DFT-LDA gives ordered Mg0.75Hg0.25Te (space group P-43m, no. 215) an energy of mixing from HgTe and MgTe in the F-43m structure of 8.407 meV/atom.